Calculated properties

| formula | system | method | remark | infrared intensity (per cell, field normal to the surface) [km/mol] |
|---|---|---|---|---|
| SiO2(101) (α-cristobalite, 4.9 single silanols/nm²) | band of the Si-O stretch of OH bonded to Si (mixed with the bend of OH bonded to Si; motion of the slab's own bonds; the higher in wavenumber of 2 such; 2 modes per cell) at the reacting site before the step O-SiMe3* + AlMe2(OiPr) → O-AlMe(OiPr)* + SiMe4 (earlier: SiMe3(NMe2) binds at O-H and loses NMe2 as HNMe2), 1.6 nm² cell | r²SCAN+rVV10 | not checked against measurements | 11 |
| clean Si(111)-2 × 2 bearing adatoms | band of the symmetric As-H stretch of AsH2 bonded to Si (one mode per cell) at the reacting site after the step AsH3(g) → AsH2* + H* (at an adatom and the nearest rest atom (bare Si and bare Si)), 1.5 nm² cell | GGA-PBEsol | not checked against measurements; the product may have lower forms | 1.1 |